Simulation summary

* B3 calcium monotelluride: r2SCAN+rVV10 κ$_L$ along a at room temperature (BTE, r2SCAN) 2.71 W/(m·K), κ$_{ph}$(300 K) parallel to b from the Peierls–Boltzmann equation at the r²SCAN level 2.71 W/(m·K), κ$_L$ along c at room temperature (r2SCAN-BTE) 2.71 W/(m·K), phonon mean free path at 50% cumulative lattice thermal conductivity at room temperature (BTE, r2SCAN) 16.7 nm, average lattice thermal conductivity κ$_L$ at room temperature without isotope scattering (Boltzmann transport equation, r2SCAN) 2.74 W/(m·K), fractional four-phonon contribution to the inverse lifetime of heat-carrying phonons at room temperature from Boltzmann transport theory at the r2SCAN level 20.2 %
* B3 strontium monoselenide: r2SCAN+rVV10 formation energy -2.0 eV/atom [experimental value: SrSe (Fm-3m): formation enthalpy -385.8 kJ/mol (298 K)]
* MgZnO$_2$ (#33), temperature: 900, bands: hse06, carriers: electrons, doping: 19: AMSET without the carriers' screening of phonons (r2SCAN's bands fitted to HSE06's, with spin-orbit coupling) electron mobility at 900 K (AMSET) 15 cm²/(V s), electron mobility μ$_e$ at 900 K along the second-highest-mobility axis (AMSET) 15 cm²/(V s), POP share of the total electron scattering rate at 900 K (pure crystal) 89 %, Fröhlich scattering rate for electrons in the pristine material at 900 K 292.4 per ps, electron drift mobility μ computed using AMSET at a carrier density of 10¹⁹ cm⁻³ and 900 K 13 cm²/(V s), n-type electrical conductivity from AMSET at a carrier density of 10¹⁹ cm⁻³ and T = 900 K 21 S/cm
* gallium metaphosphate (#9): r²SCAN shear modulus G 54 GPa, Young's modulus of elasticity 129 GPa
* Ag$_2$CdSiTe$_3$S (010) surface (#8): r2SCAN+rVV10 (remark: perhaps lowered by a distortion) γ$_{surf}$ 0.5 J/m2
* Pr$_4$SnTe$_3$ (001) surface (#139): r²SCAN γ$_{surf}$ 0.5 J/m2
* iridium ditelluride (#164): G0W0 from r2SCAN hot-electron lifetime at 2 eV (G0W0) 14.4 fs, electron inelastic mean free path λ at 2 eV in the G0W0 approximation 8.2 nm, electron inelastic mean free path λ at 5 eV in the G0W0 approximation 2.3 nm, G0W0 quasiparticle lifetime of holes 2 eV below the Fermi level 3.8 fs, G0W0 hole inelastic mean free path at 2 eV 1.12 nm
* Li$_2$WS$_4$ (#111): vdW-DF-cx calculated density 2.87 g/cm^3, E$_{hull}$ (compound itself excluded from the hull) 166 meV per atom
* ScCoGe (#62): r2SCAN, with independent particles 365 nm k value of the film 2.18, index of refraction of the film at 365 nm 2.69
* CoPdSb2 (P-3m1), (01-11) surface: r2SCAN+rVV10 vacuum work function 4.7 eV
* Y$_8$CN$_3$ (10$\bar{1}$7) surface (#166): r2SCAN+rVV10 γ$_{surf}$ 1.6 J/m2
* NiCoAs$_2$S$_2$ (#4): r²SCAN bulk modulus B 123 GPa
* Sm$_3$Mg$_4$Ga$_4$ (#71): r²SCAN shear modulus G 47 GPa, Young's modulus of elasticity 112 GPa
* Ba$_2$ZnGe$_2$O$_7$ (#113): HSE calculated E$_{gap}$ 5.1 eV
* Sc$_3$CuO (#63): r²SCAN formation energy -1.4 eV/atom
* La$_3$Mg$_2$TaO$_9$ (#14), temperature: 300: Boltzmann equation in r2SCAN mean κ$_{lat}$ at room temperature obtained by solving the phonon Boltzmann equation with r2SCAN force constants 2.76 W/(m·K), average phonon linewidth-to-frequency ratio at room temperature from the Boltzmann transport equation with r2SCAN 2.82 %, wave-like tunneling fraction of the lattice thermal conductivity at room temperature from the Boltzmann transport equation with r2SCAN 25.00 %
* MnPdTeO$_6$ (#163), gap: HSE06, wavelength: 589, thickness: 200: r2SCAN+U with independent particles and HSE06's gap, where absorption reaches 1 per μm (remark: by direct transitions alone, 0.03 eV above the indirect gap) optical absorption edge taken at α = 1 μm⁻¹ 2.49 eV
* RbNbB$_2$O$_6$ (#31): r2SCAN+rVV10 shear modulus G 29 GPa, Young's modulus of elasticity 73 GPa
* Ba$_2$Ge$_3$O$_8$ (#12): r2SCANh (remark: without LO-TO splitting) highest optical phonon frequency at Γ 722 cm-1
* ScNi$_6$Ge$_4$ (#166): r2SCAN, quasi-harmonic to first order r²SCAN orientation-averaged coefficient of linear thermal expansion at room temperature 16.2 10⁻⁶/K, mean α$_L$ (r²SCAN, 300–1000 K) 17.0 10⁻⁶/K, r2SCAN-calculated mean Grüneisen constant at room temperature 2.50, α$_V$ B$_T$ (300 K, r²SCAN) 7.78 MPa/K
* CsAlTiO$_4$ (010) surface (#44): r²SCAN γ$_{surf}$ 0.7 J/m2
* Fe$_3$Ni$_2$ (#139): GGA-PBEsol PBEsol orientation-averaged coefficient of linear thermal expansion α at room temperature in the full quasiharmonic approximation 11.1 10⁻⁶/K, PBEsol share of the thermal expansion from γ > 0 modes offset by γ < 0 modes at room temperature 0.00 %
* Cu2FeGeS4 (Pmn21): r²SCAN shear modulus G 33 GPa, Young's modulus of elasticity 88 GPa
* CaMnF6 (R-3): r2SCAN+U (remark: the magnetic order is undecided) largest site-resolved magnetic moment 2.49 μB, volume magnetization μ$_{0M}$ 0.32 T, energy of the lowest non-ferromagnetic order relative to the ferromagnetic state 0.0 meV per magnetic atom